DFT results

- PtTh2N2 [P-3m1]: HSE06 calculated lowest direct bandgap 1.15 eV, calculated band-gap energy (incl. SOC) 0.92 eV
- Ge2 Se1 Te2 [Cmc2_1, no. 36], (151) face: r2SCAN+rVV10 surface formation energy 0.36 J/m^2
- Cu1 Ga3 Se5 [P1, no. 1]: HSE06 calculated lowest direct bandgap 1.87 eV, calculated band-gap energy (incl. SOC) 1.80 eV [lab value: Cu1 Ga3 Se5 (phase not stated): band gap 1.82 eV]
- Hf9 N8 Te8 [Pmm2, no. 25], (001) face: r2SCAN surface formation energy 0.12 J/m^2
- Nb3 Sb2 Te5 [I-43m, no. 217]: r2SCAN+rVV10 enthalpy of formation -0.50 eV/atom
- Cs5YBi4Te10 [C2/m]: r2SCAN+rVV10 net spin moment 0.00 μB per atom
- Mg1 Ni1 O2 [C2/m, no. 12]: r2SCAN+U mean atomic volume 9.2 Å³ per atom
- NiAl2TiO6 [R3]: r2SCAN+U net spin moment 0.00 μB per atom